gas-phase protolysis Sc(Me-amd)3 + CH3OH → Sc(Me-amd)2(CH3O) + HMe-amd, HMe-amd: N,N'-dimethylacetamidine, Me-amd: N,N'-dimethylacetamidinate | ωB97X-D3(BJ) | r(Sc–N) of the reacting bond in the first reactant: 2.18 Å | Mayer bond order of the first reactant's reacting scandium–nitrogen bond: 0.99 | first reactant's Hirshfeld charge on scandium: 0.50 e | bond distance d(H–O) (reactant 2, reacting bond): 0.96 Å | MBO(H–O) for the reacting bond in the second reactant: 0.98